formula, symmetry, system, method, remark, result
Ru2Al3, I4/mmm, "Pt substituting for Al (next to 6 Al and 8 Ru), 3.7% Pt", hybrid DFT (HSE06), -, density of states N(E) averaged over approximately EF ± 0.4 eV 0.181 states/eV per atom
Sr2Au3Ga6, "P31m, No. 157", "neutral Ga monovacancy (4-fold site), calculated in a cell of 33 atoms", hybrid DFT (HSE06), -, density of states N(E) averaged over approximately EF ± 0.4 eV 0.366 states/eV per atom
BaGa3Si, "I4mm, No. 107", -, DFT (r2SCAN), -, density of states N(E) averaged over approximately EF ± 0.4 eV 0.230 states/eV per atom
CoNiCu2, "P2/m, No. 10", "Zn dopant on a Cu site (next to 2 Co, 6 Cu and 4 Ni), 6.25% Zn-doped", DFT (r2SCAN), -, density of states N(E) averaged over approximately EF ± 0.4 eV 0.624 states/eV per atom; spin polarization near the Fermi level -49.63 %; total spin magnetic moment of the cell 18.04 μB; largest atomic spin magnetic moment 1.938 μB
IrNiRhAl4, Amm2, -, hybrid DFT (HSE06), -, density of states N(E) averaged over approximately EF ± 0.4 eV 0.280 states/eV per atom
Ta3B4, "Immm, No. 71", "Cl dopant on a B site (9-fold site), sublattice concentration 1/20", DFT-PBEsol, -, density of states N(E) averaged over approximately EF ± 0.4 eV 0.287 states/eV per atom
ScAsTe, "P4/nmm, No. 129", -, DFT (r2SCAN), -, density of states N(E) averaged over approximately EF ± 0.4 eV 0.297 states/eV per atom
Pd7InSb2As2, C2/m, "neutral Sb interstitial, 48-atom cell", r2SCAN+D3(BJ), -, density of states N(E) averaged over approximately EF ± 0.4 eV 0.332 states/eV per atom
Pd4AuIn3, "P4/mmm, No. 123", "neutral antisite Au on the In sublattice (site 2 of 3), calculated in a cell of 32 atoms", r2SCAN+SOC, -, density of states N(E) averaged over approximately EF ± 0.4 eV 0.349 states/eV per atom
SrLa2Ag2Al7, C2/m, "neutral Al vacancy (6-fold site), 36-atom cell", hybrid DFT (HSE06), -, density of states N(E) averaged over approximately EF ± 0.4 eV 0.393 states/eV per atom
Ti2Pt9In, "P4/mmm, No. 123", "neutral Pt monovacancy (site 3 of 4), calculated in a cell of 24 atoms", DFT-PBEsol, -, density of states N(E) averaged over approximately EF ± 0.4 eV 0.441 states/eV per atom
Pt4Mg5Ga, "C2/m, No. 12", -, DFT-PBEsol, -, density of states N(E) averaged over approximately EF ± 0.4 eV 0.412 states/eV per atom; ΔE_mix vs. P-3m1 Pt2Mg3 and P-3m1 Pt2Ga3 -15.33 meV atom⁻¹
Sr2Cu3O5, "Cmmm, No. 65", "C dopant on an O site (site 1 of 3), 20% C-doped", SCAN+rVV10, -, density of states N(E) averaged over approximately EF ± 0.4 eV 0.271 states/eV per atom
Nb2WMo4, R3m, "V substituting for Mo (next to 4 Mo and 4 Nb), 1 in 16", DFT-PBEsol, -, density of states N(E) averaged over approximately EF ± 0.4 eV 0.541 states/eV per atom
Ba2AuIn3Al4, P-4m2, -, GAM, -, density of states N(E) averaged over approximately EF ± 0.4 eV 0.373 states/eV per atom
La3Ru2Sn7, "P2/m, No. 10", "As dopant on a Sn site (site 2 of 4), sublattice concentration 1/14", DFT (r2SCAN), -, density of states N(E) averaged over approximately EF ± 0.4 eV 0.587 states/eV per atom
Sc4Ir7Ge6, "Im-3m, No. 229", -, rev-vdW-DF2, -, density of states N(E) averaged over approximately EF ± 0.4 eV 0.412 states/eV per atom
K2TiRuO6, Fm-3m, "neutral Ru-on-Ti antisite, 40-atom cell", DFT (r2SCAN), -, density of states N(E) averaged over approximately EF ± 0.4 eV 0.485 states/eV per atom
Zr4TaNb3N8, "Amm2, No. 38", "C dopant on a N site (next to 3 Nb, 1 Ta and 2 Zr), sublattice concentration 1/16", DFT-PBEsol, -, density of states N(E) averaged over approximately EF ± 0.4 eV 0.394 states/eV per atom
Ni5Sn, "R32, No. 155", "Zn dopant on a Ni site (next to 9 Ni and 3 Sn), sublattice concentration 1/20", DFT (r2SCAN), -, density of states N(E) averaged over approximately EF ± 0.4 eV 1.039 states/eV per atom; spin polarization near the Fermi level -40.04 %; total spin magnetic moment of the cell 5.309 μB; largest atomic spin magnetic moment 0.485 μB
MgZnGaAl2, "I4mm, No. 107", -, DFT (LDA), -, density of states N(E) averaged over approximately EF ± 0.4 eV 0.234 states/eV per atom
In5Sn2Bi4, P2/m, -, WC, -, density of states N(E) averaged over approximately EF ± 0.4 eV 0.515 states/eV per atom
ZrIrAl2, "Cmcm, No. 63", -, DFT (r2SCAN), -, density of states N(E) averaged over approximately EF ± 0.4 eV 0.473 states/eV per atom
Cu2Sb2S5, -, "Ti substituting for Sb in a sheet, 1 in 8", DFT (r2SCAN), "doubtful: the cells may differ in a second way, such as a distortion that only some of them made, so their differences needn't come from the stated change", density of states N(E) averaged over approximately EF ± 0.4 eV 0.495 states/eV per atom